First-principles data

Compound	Case	Theory	Remark	Onset energy of the oxygen K-edge NEXAFS spectrum at the 0.25 Mb level [eV]	O K-edge XAS intensity-weighted average energy (IWAE, 528–548 eV) [eV]	X-ray absorption peak energy E$_p$ (O K edge, 1st of 3 peaks) [eV]	Energy position of oxygen K-edge XANES peak 2 of 3 [eV]	Energy of the 3rd of 3 peaks in the O K-edge XAS spectrum [eV]
low-density amorphous InGaZnO$_4$ (5.53 g/cm³)	O atom (neighbours Ga at 1.84 Å (which has 4 O), Zn at 1.98 Å (4 O), In at 2.17 Å (5 O), Ga at 2.27 Å (5 O)), pristine, quenched model 1, 1 eV broadening, energies calibrated against the measured ZnO peak	LAK with a full core hole on r2SCAN geometries	such values missed their lab check; a learned potential made the glass	532.14	538.96	533.6	538.9	542.7